Simulation summary

With HSE06 on r2SCAN geometries, we obtain for an O atom (bonded to 1 Ga and 2 Zn; 3.45 Å from the defect) at an O vacancy holding one H (charge +1; as H on metal; the missing O was bonded to 1 Ga and 3 Zn; nearest metals Ga at 1.8 Å, Zn at 2.1 Å, Zn at 2.3 Å, Zn at 2.8 Å and Zn at 2.9 Å) in a-InGaZnO<sub>4</sub> (cooling rate 270 K/ps) (remark: such values missed their lab check; a learned potential made the glass) a quadrupole coupling C_Q of ¹⁷O of 3.99 MHz.